A15 AuTa₃, Hf replacing Ta, 1 in every 24 substituted; r2SCAN meta-GGA; lattice constant a: 5.220 Å; mean distance from the doped site to its 14 nearest neighbours: 3.056 Å; change in volume per atom: 0.524 %